[r2SCAN+rVV10] monoclinic Ca2AlGeO6 (P21/c): calculated band gap = 0.00 eV
[r2SCAN meta-GGA] B6TeO12 (R-3): calculated band gap = 4.37 eV